Calculated properties

According to PBEsol+SOC, Mn3AgN [P-4m2] has a net magnetic moment μ of 0.00 μ_B/atom.
At the MS0 level, Pt3Ni2Cd [P4/mmm] shows a net magnetic moment μ of 0.48 μ_B/atom.
According to DFT-HSE06, Sr2TiRuO6 [Fm-3m] has a net magnetic moment μ of 0.20 μ_B/atom.
At the DFT-HSE06 level, CaZnVO4 [Imma] shows a net magnetic moment μ of 0.14 μ_B/atom.
According to DFT (LDA), Ni3Co2Cu [P-3m1] has a net magnetic moment μ of 0.81 μ_B/atom.
According to HSE06+D3(BJ), NdHI2 [P6_3/mmc] ([11-20]–[0001] shear strain: +1.5%) has a net magnetic moment μ of 0.75 μ_B/atom.
According to DFT-PBEsol, ZrMo3S6Te2 [P3m1] has a net magnetic moment μ of 0.00 μ_B/atom.
According to DFT-HSE06, tetragonal perovskite monostrontium ruthenate [I4/mcm] (+1% uniaxial deformation along [001]) has a net magnetic moment μ of 0.40 μ_B/atom. As measured, unstrained SrRuO3 (orthorhombic perovskite, Pnma) has a saturation moment per atom of 0.28 μB.
At the MS-PBEl level, rutile vanadium(IV) oxide (at 2.5 GPa) shows a net magnetic moment μ of 0.33 μ_B/atom.
At the mBEEF level, Mn4Rh4BiSb3 [P-43m] shows a net magnetic moment μ of 1.27 μ_B/atom.
At the v2-sregTM level, SrNi [P6_3/mmc] (lattice fixed to that of BaNi) shows a net magnetic moment μ of 0.20 μ_B/atom.
According to HSE12s, Fe3MgSn2 [P6/mmm] has a net magnetic moment μ of 1.58 μ_B/atom.
According to HSEsol, MnNi3Ga2 [P-3m1] has a net magnetic moment μ of 0.96 μ_B/atom.
According to DFT-r2SCAN, LaEr2NC2 [P-3m1] has a net magnetic moment μ of 1.29 μ_B/atom.
At the DFT-HSE06 level, GdNiAs [P6_3/mmc] (lattice fixed to that of LaNiAs) shows a net magnetic moment μ of 2.36 μ_B/atom.
According to DFT-r2SCAN, Sc2CoAg [P4/mmm] (remark: doubtful) has a net magnetic moment μ of 0.17 μ_B/atom.
At the HISS level, CdMnTe2 [Pmm2] (lattice fixed to that of CdZnTe2) shows a net magnetic moment μ of 1.25 μ_B/atom.
According to DFT-r2SCAN, MnPSe4 [P-1] has a net magnetic moment μ of 0.40 μ_B/atom.
According to r²SCAN+rVV10, iron(IV) chloride [Cmmm] has a net magnetic moment μ of 0.00 μ_B/atom.
At the vdW-DF2 level, CsVSSe2 [P-1] shows a net magnetic moment μ of 0.19 μ_B/atom.
At the r²SCAN+rVV10 level, ordered MnGeS0.5Te1.5 [R3m] (remark: not the ground state) shows a net magnetic moment μ of 1.25 μ_B/atom.
According to PBEsol+SOC, NaMoCl6 [R-3] has a net magnetic moment μ of 0.12 μ_B/atom.
At the r²SCAN+rVV10 level, MnIn [P4/mmm] shows a net magnetic moment μ of 1.86 μ_B/atom.
At the r²SCAN+rVV10 level, Ba2SnMnO6 [Fm-3m] (remark: not the ground state) shows a net magnetic moment μ of 0.30 μ_B/atom.